Computed values

compound; space group; case; method; calculated band gap [eV]
MgAl2O4 spinel; Fd-3m, No. 227; uniaxial strain ε = -4.5% along [111]; hybrid DFT (HSE06); 7.13
SrMg5; F-43m, No. 216; -; hybrid DFT (HSE06); 0.00